Computed values

crystal; symmetry; theory; result
Au5Ge2Sb2; C2/m, No. 12; DFT-r2SCAN; "unscreened plasma frequency 4.78 eV; RMS Fermi velocity 6.80 ×10⁵ m/s; interconnect figure of merit ρλ 15.6 ×10⁻¹⁶ Ω m²; minimum unscreened plasma frequency 3.56 eV; largest intraband plasma frequency 5.30 eV; product of resistivity and electron mean free path along the most favourable axis 12.9 ×10⁻¹⁶ Ω m²"
PdTiSe2; P21/c, No. 14; r²SCAN+rVV10; "unscreened plasma frequency 0.31 eV; RMS Fermi velocity 1.64 ×10⁵ m/s; interconnect figure of merit ρλ 941 ×10⁻¹⁶ Ω m²; minimum unscreened plasma frequency 0.17 eV; largest intraband plasma frequency 0.47 eV; product of resistivity and electron mean free path along the most favourable axis 429 ×10⁻¹⁶ Ω m²"
FeNiPd4; C2/m, No. 12; DFT-r2SCAN; "unscreened plasma frequency 5.93 eV; RMS Fermi velocity 4.97 ×10⁵ m/s; interconnect figure of merit ρλ 9.13 ×10⁻¹⁶ Ω m²; minimum unscreened plasma frequency 5.27 eV; largest intraband plasma frequency 6.65 eV; product of resistivity and electron mean free path along the most favourable axis 6.68 ×10⁻¹⁶ Ω m²"
ZrTi2NiPd3As4; Pm; DFT-r2SCAN; "unscreened plasma frequency 0.99 eV; RMS Fermi velocity 2.23 ×10⁵ m/s; interconnect figure of merit ρλ 121 ×10⁻¹⁶ Ω m²; minimum unscreened plasma frequency 0.79 eV; largest intraband plasma frequency 1.08 eV; product of resistivity and electron mean free path along the most favourable axis 98.8 ×10⁻¹⁶ Ω m²"
Zr3NbTe8; R-3m, No. 166; r²SCAN+rVV10; "unscreened plasma frequency 2.25 eV; RMS Fermi velocity 3.94 ×10⁵ m/s; interconnect figure of merit ρλ 41.4 ×10⁻¹⁶ Ω m²; minimum unscreened plasma frequency 0.84 eV; largest intraband plasma frequency 2.69 eV; product of resistivity and electron mean free path along the most favourable axis 29.4 ×10⁻¹⁶ Ω m²"
Mo3Cr3C; Fd-3m; DFT-r2SCAN; "unscreened plasma frequency 2.65 eV; RMS Fermi velocity 2.00 ×10⁵ m/s; interconnect figure of merit ρλ 17.7 ×10⁻¹⁶ Ω m²; current spin polarization -45 %"
BaNi2Ga3; Cmcm, No. 63; DFT-r2SCAN; "unscreened plasma frequency 2.98 eV; RMS Fermi velocity 3.56 ×10⁵ m/s; interconnect figure of merit ρλ 21.5 ×10⁻¹⁶ Ω m²; minimum unscreened plasma frequency 2.68 eV; largest intraband plasma frequency 3.20 eV; product of resistivity and electron mean free path along the most favourable axis 16.3 ×10⁻¹⁶ Ω m²"
Ba2Zn2Al3; C2/m, No. 12; DFT-r2SCAN; "unscreened plasma frequency 3.30 eV; RMS Fermi velocity 4.45 ×10⁵ m/s; interconnect figure of merit ρλ 22.6 ×10⁻¹⁶ Ω m²; minimum unscreened plasma frequency 1.77 eV; largest intraband plasma frequency 4.28 eV; product of resistivity and electron mean free path along the most favourable axis 16.1 ×10⁻¹⁶ Ω m²"
Sc2AgAu; Fm-3m, No. 225; DFT-r2SCAN; "unscreened plasma frequency 4.85 eV; RMS Fermi velocity 5.35 ×10⁵ m/s; interconnect figure of merit ρλ 11.5 ×10⁻¹⁶ Ω m²"
NiCu2Zn9; P-1; DFT-r2SCAN; "unscreened plasma frequency 7.84 eV; RMS Fermi velocity 11.1 ×10⁵ m/s; interconnect figure of merit ρλ 9.25 ×10⁻¹⁶ Ω m²; minimum unscreened plasma frequency 7.67 eV; largest intraband plasma frequency 8.14 eV; product of resistivity and electron mean free path along the most favourable axis 8.78 ×10⁻¹⁶ Ω m²"
NiIr8; I4/mmm; DFT-r2SCAN; "unscreened plasma frequency 5.96 eV; RMS Fermi velocity 4.24 ×10⁵ m/s; interconnect figure of merit ρλ 6.39 ×10⁻¹⁶ Ω m²; minimum unscreened plasma frequency 5.87 eV; largest intraband plasma frequency 6.12 eV; product of resistivity and electron mean free path along the most favourable axis 5.90 ×10⁻¹⁶ Ω m²"
Hf4CuInN2; P-6m2, No. 187; DFT-r2SCAN; "unscreened plasma frequency 3.43 eV; RMS Fermi velocity 4.35 ×10⁵ m/s; interconnect figure of merit ρλ 19.8 ×10⁻¹⁶ Ω m²; minimum unscreened plasma frequency 2.21 eV; largest intraband plasma frequency 3.90 eV; product of resistivity and electron mean free path along the most favourable axis 15.4 ×10⁻¹⁶ Ω m²"